Task: estimate the HSEsol result for Al2Ca2O5 (Ima2).
Answer: calculated widest gap near the Fermi level 5.344 eV and calculated gap between filled and empty levels 5.344 eV

Task: estimate the r²SCAN+D4 result for the neutral oxygen self-interstitial in CuBa4NaC2O10 (I-42m) (36-atom supercell, elemental reference states).
Answer: formation energy 1.02 eV